{"formula": "AgLa₇", "sg": "Fm3̄m", "xc": "DFT-r2SCAN", "Bader partial charge averaged over La sites [e]": 0.21, "Bader partial charge averaged over Ag sites [e]": -1.45}
{"formula": "CsTiPo2", "sg": "C2/c", "xc": "r²SCAN+rVV10", "Bader partial charge averaged over Cs sites [e]": 0.77, "Bader partial charge averaged over Ti sites [e]": 1.29, "Bader partial charge averaged over Po sites [e]": -1.03}
{"formula": "RuPdPt6", "sg": "P4/mmm", "xc": "DFT-r2SCAN", "Bader partial charge averaged over Ru sites [e]": 0.61, "Bader partial charge averaged over Pd sites [e]": 0.14, "Bader partial charge averaged over Pt sites [e]": -0.13}
{"formula": "NaHfO(AsO4)", "sg": "C2/c", "xc": "DFT-r2SCAN", "Bader partial charge averaged over Na sites [e]": 0.90, "Bader partial charge averaged over Hf sites [e]": 2.76, "Bader partial charge averaged over As sites [e]": 2.87, "Bader partial charge averaged over O sites [e]": -1.31}